Computed values

interstitial O near the a-HfO2/a-In2O3 interface (1.7 Å into the amorphous HfO2 from interface 2, bonded to 2 In + 1 O at charge +2, bonded to 2 Hf + 1 In at charge -2) was studied in HSE (remark: one site in one model; a metastable level; includes a wider rearrangement of the stack; the defect moves or rebonds away from this site; not converged with the cell's size; this method missed its lab check; includes rebonding), where its energy of the vertical -1 → -2 charge transition level measured from the valence band edge of amorphous In2O3 equals 2.99 eV, its E(q = -2, geometry of q = -1) − E(q = -2, relaxed geometry) equals 1.85 eV and its total mass-weighted displacement, -1/-2 equals 12.8 amu^½ Å.